Within BLYP, zinc-blende ZnS (space group F4̄3m) (remark: doubtful: the differences between the cells may be largely numerical noise or rounding) is found to have a shear modulus (Hill average) of 25.00 GPa, a Young's modulus (Hill average) of 63.79 GPa, an elastic constant C11 of 68.25 GPa, an elastic constant C12 of 37.05 GPa and an elastic constant C44 of 34.28 GPa. In the lab, it shows a shear modulus of 31.5 GPa (cubic), a Young's modulus of 75 GPa (zincblende), a C11 of 107.9 GPa (cubic, single crystal, 298 K), a C12 of 67 GPa (cubic) and a C44 of 46.13 GPa (sphalerite, 298 K). Within PBEsol, aluminium tantalate (AlTaO₄) (space group C2/m) is found to have a shear modulus (Hill average) of 82.11 GPa, a Young's modulus (Hill average) of 215.8 GPa, a Poisson's ratio (Hill average) of 0.314, a longitudinal speed of sound in a polycrystal of 6.882 km/s, a transverse speed of sound in a polycrystal of 3.584 km/s and an elastic Debye temperature of 524.9 K. Cd4 S3 Se1 (space group Pm3̄m) was studied in PBE, where its shear modulus (Hill average) equals 32.38 GPa, its Young's modulus (Hill average) equals 84.09 GPa, its energy of mixing from CdS and CdSe in the Fm-3m structure equals 12.02 meV/atom, its Poisson's ratio (Hill average) equals 0.298, its longitudinal speed of sound in a polycrystal equals 4.327 km/s and its transverse speed of sound in a polycrystal equals 2.319 km/s. HfZr4N5 (space group R-3m) was studied in PET-MAD-S 1.6 (machine-learned potential), where its shear modulus (Hill average) equals 131.6 GPa, its Young's modulus (Hill average) equals 326.5 GPa, its elastic constant C11 equals 375.6 GPa, its elastic constant C12 equals 109.9 GPa, its elastic constant C13 equals 144.9 GPa and its elastic constant C33 equals 339.1 GPa. Within r²SCAN, Co1 Ir1 (space group P4/mmm) (remark: doubtful) is found to have a shear modulus (Hill average) of 114.0 GPa, a Young's modulus (Hill average) of 270.4 GPa, a Poisson's ratio (Hill average) of 0.186, a longitudinal speed of sound in a polycrystal of 4.288 km/s, a transverse speed of sound in a polycrystal of 2.663 km/s and an elastic Debye temperature of 372.0 K. Within PBEsol, Mg3 S2 Te1 (space group P31m) is found to have a shear modulus (Hill average) of 14.97 GPa, a Young's modulus (Hill average) of 40.70 GPa, an elastic constant C11 of 71.41 GPa, an elastic constant C12 of 41.28 GPa, an elastic constant C13 of 35.89 GPa and an elastic constant C33 of 67.09 GPa. Within MACE-MPA-0 (machine-learned potential), Ge5 N16 Si7 (space group P1) is found to have a shear modulus (Hill average) of 107.3 GPa, a Young's modulus (Hill average) of 270.8 GPa and a Poisson's ratio (Hill average) of 0.261. Within GFN1-xTB (tight binding), Si3Ge5 (space group P-43m) is found to have a shear modulus (Hill average) of 37.61 GPa, a Young's modulus (Hill average) of 96.47 GPa, an energy of mixing from Si and Ge in the Fd-3m structure of -46.24 meV/atom, a Poisson's ratio (Hill average) of 0.282, a Vickers hardness (empirical estimate) of 5.679 GPa and a longitudinal speed of sound in a polycrystal of 5.595 km/s. Al4 As3 P1 (space group P4̄3m) was studied in PET-OMAD-S (machine-learned potential), where its shear modulus (Hill average) equals 37.25 GPa, its Young's modulus (Hill average) equals 95.09 GPa, its highest zone-centre vibration of the computed cell equals 390.8 cm⁻¹, its energy of mixing from AlP and AlAs in the F-43m structure equals 3.763 meV/atom, its Poisson's ratio (Hill average) equals 0.276 and its Vickers hardness (empirical estimate) equals 5.625 GPa. Within MACE-MPA-0+D3(BJ) (machine-learned potential), S1 Se8 (space group P1) (remark: doubtful: it relaxed to a cell whose proportions differ from the given one's by over 8%) is found to have a shear modulus (Hill average) of 6.92 GPa, a Young's modulus (Hill average) of 18.60 GPa, a highest zone-centre vibration of the computed cell of 284.2 cm⁻¹, an energy of mixing from Se and S in the P3121 structure of 9.829 meV/atom and a Poisson's ratio (Hill average) of 0.344. Cu2BrCl (space group P-4m2) was studied in LDA, where its shear modulus (Hill average) equals 10.32 GPa, its Young's modulus (Hill average) equals 29.45 GPa, its Poisson's ratio (Hill average) equals 0.426, its longitudinal speed of sound in a polycrystal equals 3.962 km/s, its transverse speed of sound in a polycrystal equals 1.419 km/s and its elastic Debye temperature equals 177.9 K. Within r²SCAN, Ga1 O3 Sc1 (space group R32) is found to have a shear modulus (Hill average) of 90.09 GPa, a Young's modulus (Hill average) of 236.3 GPa, an elastic constant C11 of 356.8 GPa, an elastic constant C12 of 166.5 GPa, an elastic constant C13 of 134.4 GPa and an elastic constant C33 of 307.5 GPa.